Calculated properties

* InGaZnO4 in a low-density amorphous state at 5.53 g/cm³, O atom (neighbours In at 2.09 Å (which has 6 O), In at 2.09 Å (6 O), In at 2.16 Å (6 O)), sample 3, generated by quenching, no defect introduced, smeared by 1 eV, energy axis anchored to the peak position measured for ZnO: LAK with a full core hole on r2SCAN geometries (remark: such values missed their lab check; a learned potential made the glass) oxygen K-edge photoabsorption onset (defined by σ reaching 0.25 Mb) 531.31 eV, center of mass of the O K-edge XAS spectrum between 528 and 548 eV 538.22 eV, position of the 1st of 2 absorption peaks at the O K edge 533.2 eV, O K-edge absorption peak energy (2nd of 2 peaks) 538.7 eV